Compound & System & Functional & Remark & log10 of the upper limit to the high-pressure-limit rate constant (s⁻¹) at 200 °C & log10 of the upper limit to the high-pressure-limit rate constant (s⁻¹) at 300 °C & log10 of the upper limit to the high-pressure-limit rate constant (s⁻¹) at 400 °C \\
\hline
gas-phase reaction AlH3(NHMe2) → AlH3 + HNMe2 & - & a collision-limit estimate on ωB97M-V//PBE0-D3(BJ) & not checked against measurements & 2.7 & 5.3 & 7.0 \\
the gas-phase reaction SnCl3(NH2) → SnCl2(NH2) + Cl & - & a collision-limit estimate on ωB97M-V//PBE0-D3(BJ) & not checked against measurements & -22.1 & -15.3 & -10.5 \\
gas-phase reaction HfHCl3 → HfCl3 + H & - & a collision-limit estimate on r2SCAN-D4//PBE0-D3(BJ) & not checked against measurements & -17.7 & -11.8 & -7.7 \\
gas-phase reaction Ag(hfac)(NCMe) → Ag(hfac) + MeCN & NCMe: acetonitrile, hfac: hexafluoroacetylacetonato & a collision-limit estimate on PBE0-D3(BJ) & not checked against measurements & 5.5 & 7.4 & 8.8 \\
gas-phase reaction ScCp2Cl → ScCp2 + Cl & - & a collision-limit estimate on PBE0-D3(BJ) & not checked against measurements & -35.8 & -26.6 & -20.2 \\
gas-phase reaction Pt(CO)3(CNMe) → Pt(CO)2(CNMe) + CO & CNMe: methyl isocyanide & a collision-limit estimate on r2SCAN-D4//PBE0-D3(BJ) & not checked against measurements & 10.7 & 12.1 & 13.0 \\
gas-phase reaction Si(NMe2)3(NSi2H6) → Si(NMe2)3 + NSi2H6 & NSi2H6: disilylamido & a collision-limit estimate on r2SCAN-D4//PBE0-D3(BJ) & not checked against measurements & -29.4 & -20.6 & -14.5 \\
the gas-phase reaction GaMe2(vinyl) → GaMe2 + vinyl & - & a collision-limit estimate on CCSD(T)//PBE0-D3(BJ) & not checked against measurements & -20.8 & -13.9 & -9.1 \\
gas-phase reaction SiF3(acac) → SiF2(acac) + F & acac: acetylacetonato & a collision-limit estimate on r2SCAN-D4//PBE0-D3(BJ) & not checked against measurements & -36.4 & -27.0 & -20.5 \\
the gas-phase reaction RhCp(CO)(thf) → RhCp(thf) + CO & thf: tetrahydrofuran & a collision-limit estimate on ωB97M(2)//PBE0-D3(BJ) & not checked against measurements & -6.4 & -2.0 & 1.1 \\
gas-phase reaction Ge(NHMe)4 → Ge(NHMe)3 + NHMe & - & a collision-limit estimate on ωB97M(2)//PBE0-D3(BJ) & not checked against measurements & -18.0 & -11.4 & -6.8 \\
gas-phase reaction YF → Y + F & - & a collision-limit estimate on ωB97M-V//PBE0-D3(BJ) & not checked against measurements & -58.2 & -45.3 & -36.3 \\